Crystal & Space group & Functional & Volume-specific absorption cross-section σ$_{abs}$/V of a small sphere in H₂O (400–700 nm) [μm²/μm³] & Volume-specific absorption cross-section σ$_{abs}$/V of a small sphere in H₂O (700–1350 nm) [μm²/μm³] \\
\hline
SrCuGe2 & Cmcm & r²SCAN & 20 & 7.8 \\
NbMn$_2$Pt & P4/mmm & r²SCAN & 10 & 3.2 \\
Cu3Ag & Pmmm & r²SCAN & 30 & 0.95 \\
Sr$_2$Ir$_3$PdAs$_4$ & P$\bar{4}$m2 & r²SCAN & 25 & 6.6 \\
CaLaPd$_4$ & F$\bar{4}$3m & r²SCAN & 16 & 4.5 \\
Ta3Cr3C & Fd-3m & r²SCAN & 10 & 3.2 \\
TiMo$_5$Si$_2$ & P$\bar{4}$m2 & r²SCAN & 8.4 & 3.3 \\
Pt$_7$Ag$_5$ & Pmm2 & r²SCAN & 18 & 3.2 \\
Y2ZrIr3 & P-3m1 & r²SCAN & 19 & 6.1 \\
AuAsSe & P1 & r²SCAN & 16 & 3.1 \\
Zr$_3$Al & Pmmn & r²SCAN & 13 & 4.3 \\
Mg$_5$Pd$_4$Cu & P4/mmm & r²SCAN & 29 & 2.3 \\
ordered PdIn$_{0.75}$Ga$_{0.25}$ & R3 & r²SCAN & 17 & 5.1 \\
CuZn2 & Pnma & r²SCAN & 17 & 1.6 \\
Ni3RhTe8 & C2/m & r²SCAN+rVV10 & 19 & 4.3 \\
LaPd$_8$In$_2$ & C2/m & r²SCAN & 18 & 5.7 \\
Sr2Pd3Ge & R-3m & r²SCAN & 25 & 6.5 \\
Ir$_3$Zn$_5$ & I4/mmm & r²SCAN & 18 & 5.2 \\
MgRuAs & Pnma & r²SCAN & 12 & 5.0 \\
ScMgCu$_4$ & F$\bar{4}$3m & r²SCAN & 19 & 3.7 \\
SrScZrPt2 & I-4m2 & r²SCAN & 19 & 8.5 \\
tetragonal dichromium boride & - & r²SCAN & 9.8 & 3.3 \\
Ba2AuGaP & P21/m & r²SCAN+rVV10 & 15 & 8.6 \\
Sr$_3$Cu$_9$Si$_2$ & Immm & r²SCAN & 27 & 5.6 \\